DFT results

When a 6-atom Au cluster on bare α-Al2O3(0001) (unreacted with the surface) is calculated with rev-vdW-DF2 (remark: the same calculation in r2SCAN+rVV10 missed its lab check; the flat form isn't level), the energy of the heaped or upright form less the flat-lying form is 0.44 eV.
When a 4-atom Au cluster on bare TiN(111), ending in Ti (unreacted with the surface) is calculated with r²SCAN+rVV10 (remark: this method missed its lab check; the program warned about an electronic state; the slab's magnetism may be an artefact), the energy of the heaped or upright form less the flat-lying form is 1.55 eV.
When Sb2 cluster on H-terminated Si(111) (one H per top Si atom) (no chemical reaction with the support) is calculated with r²SCAN+rVV10 (remark: this method missed its lab check; rests on an intact structure that is metastable against reacting with the surface), the energy of the heaped or upright form less the flat-lying form is 0.03 eV.
We ran PBEsol on a 6-atom Mn cluster on monolayer MoS2 (unreacted with the surface) (remark: the same calculation in r2SCAN+rVV10 missed its lab check) and found that its energy of the heaped or upright form less the flat-lying form is -1.64 eV.
We ran rev-vdW-DF2 on an adsorbed W cluster of 2 atoms on alpha-cristobalite SiO₂ (101) having 4.9 Si-CH₃ terminations per nm² (no chemical reaction with the support) (remark: the same calculation in r2SCAN+rVV10 missed its lab check) and found that its energy of the heaped or upright form less the flat-lying form is -0.13 eV.
When Ag_6 cluster on monolayer WS₂ (no chemical reaction with the support) is calculated with RPA@PBEsol//r²SCAN+rVV10 (remark: the flat form isn't level; not checked against measurements; its convergence wasn't tested), the energy of the heaped or upright form less the flat-lying form is -0.15 eV.
When a 4-atom Mg cluster on monolayer WSe2 (unreacted with the surface) is calculated with rev-vdW-DF2 (remark: the same calculation in r2SCAN+rVV10 missed its lab check), the energy of the heaped or upright form less the flat-lying form is 0.08 eV.
When 6-atom titanium cluster on the (0001) surface of ruthenium (no chemical reaction with the support) is calculated with PBEsol (remark: the same calculation in r2SCAN+rVV10 missed its lab check; a larger cell may hold a lower, longer shape), the energy of the heaped or upright form less the flat-lying form is 2.80 eV.
When Cu 6-mer on monolayer hexagonal BN (no chemical reaction with the support) is calculated with r²SCAN+rVV10 (remark: this method missed its lab check; the flat form isn't level), the energy of the heaped or upright form less the flat-lying form is -0.27 eV.
We ran PBEsol on a cluster of 6 Fe atoms on graphene (no chemical reaction with the support) (remark: the same calculation in r2SCAN+rVV10 missed its lab check) and found that its energy of the heaped or upright form less the flat-lying form is -1.84 eV.
We ran PBEsol on Pd5 cluster adsorbed on the bare theta-TaN(0001) surface with Ta termination (no chemical reaction with the support) (remark: the same calculation in r2SCAN+rVV10 missed its lab check; a larger cell may hold a lower, longer shape) and found that its energy of the heaped or upright form less the flat-lying form is 2.45 eV.
We ran HSE06+D3(BJ)//r²SCAN+rVV10 on a 1T-HfS₂-monolayer-supported Co4 cluster (no chemical reaction with the support) (remark: the same calculation in r2SCAN+rVV10 missed its lab check; the program warned about an electronic state; the flat form isn't level) and found that its energy of the heaped or upright form less the flat-lying form is -0.23 eV.
We ran RPBE on 4-atom nickel cluster on the (111) surface of rhodium (no chemical reaction with the support) (remark: the same calculation in r2SCAN+rVV10 missed its lab check) and found that its energy of the heaped or upright form less the flat-lying form is 0.65 eV.